Calculated properties

heavily doped GaAs (F-43m) with 3.12% substitution of Ga by Ti ([Ti] = 6.9×10²⁰ cm⁻³), periodic array of neutral dopants, at the undoped r2SCAN lattice, a competing form, site symmetry -43m by r2SCAN meta-GGA (remark: not checked against measurements) → total energy relative to the favored structure with -42m site symmetry 0.10 eV, mean NN distance d_NN of Ti 2.499 Å, displacement Δr of Ti relative to the host lattice site 0.00 Å, net magnetisation per impurity atom 1 Bohr magnetons